At the WC level, Ni$_{3}$Pt$_{4}$Co (I4/mmm, tetragonal) (under an applied pressure of 4.5 GPa) shows a N(E) within ~0.2 eV of E$_{F}$ of 1.413 states/eV per atom, a spin polarization near E$_{F}$ of -54.94 % and a maximum atom-resolved spin moment of 1.864 Bohr magnetons. At the vdW-DF-cx level, ZnAu$_{2}$PdY$_{4}$ (R$\bar{3}$m, rhombohedral) shows a N(E) within ~0.2 eV of E$_{F}$ of 0.593 states/eV per atom. At the PBEsol level, orthorhombic chromium monoboride shows a N(E) within ~0.2 eV of E$_{F}$ of 0.665 states/eV per atom and an average v$_{F}$ of 3.416 10⁵ m/s. At the r2SCAN level, Zr3Rh2PdAlIn2 (Amm2) (-2% biaxial strain in the (001) plane) shows a N(E) within ~0.2 eV of E$_{F}$ of 0.459 states/eV per atom and an average in-plane normal stress (+ tensile, − compressive) of -4.171 GPa. According to PBEsol, EuNi₂Sb₂ (I4/mmm) has a N(E) within ~0.2 eV of E$_{F}$ of 1.342 states/eV per atom, a spin polarization near E$_{F}$ of 64.71 % and a maximum atom-resolved spin moment of 6.519 Bohr magnetons. According to LDA, NbVRh6 (P-6m2) has a N(E) within ~0.2 eV of E$_{F}$ of 0.632 states/eV per atom. At the HSE06 level, Ni3Sb (P63/mmc) (at 10 GPa) shows a N(E) within ~0.2 eV of E$_{F}$ of 0.478 states/eV per atom. At the rev-vdW-DF2 level, GeSi$_{2}$C$_{3}$ (P3m1, trigonal) shows a N(E) within ~0.2 eV of E$_{F}$ of 0.250 states/eV per atom. At the MS1 level, WTi$_{2}$Zr (P4/mmm, tetragonal) shows a N(E) within ~0.2 eV of E$_{F}$ of 1.538 states/eV per atom and an average v$_{F}$ of 2.933 10⁵ m/s. At the PBEsol level, fluorite-type purple plague (ε$_{biax}$ = +2% in the (111) plane) shows a N(E) within ~0.2 eV of E$_{F}$ of 0.310 states/eV per atom, an average v$_{F}$ of 10.55 10⁵ m/s, a strain energy E$_{s}$ of 7.923 meV per atom and an average in-plane normal stress (+ tensile, − compressive) of 3.841 GPa. At the r2SCAN level, NbW2Se6 (Cm) shows a N(E) within ~0.2 eV of E$_{F}$ of 0.386 states/eV per atom. At the r2SCAN level, In$_{4}$LiY$_{5}$ (P4/mmm, tetragonal) (under an applied pressure of 4 GPa) shows a N(E) within ~0.2 eV of E$_{F}$ of 0.585 states/eV per atom.